Calculated properties

monoclinic HfO2 [P21/c], interstitial Ir, in its lowest form at each charge by r²SCAN (remark: not checked against measurements) => trace of the relaxation volume tensor for q = -1, EF at the VBM 11.6 Å³, relaxation volume at charge -1, Fermi level at the bottom of the conduction band 10.8 Å³, change in formation energy per unit tensile biaxial strain in the (001) plane for charge state -1 with the Fermi level at the valence band maximum -232 meV/%, ∂E_form/∂ε for [100] uniaxial loading with free lateral relaxation, tensile strain positive, charge -1, Fermi energy at the VBM -81 meV/%
4H-silicon carbide, interstitial F paired with a P-for-C substitution, charge-state-specific ground-state geometry by HSE06 (remark: not checked against measurements) => relaxation volume of the defect with charge 0 19.6 Å³, dE_f/dε for biaxial strain in the (001) plane, tension positive, q = 0 -499 meV/%, strain sensitivity of the defect formation energy under [100] uniaxial tensile stress, signed minimum over orientations (q = 0) -203 meV/%, strain sensitivity of the defect formation energy under [100] uniaxial tensile stress, signed maximum over orientations (q = 0) -187 meV/%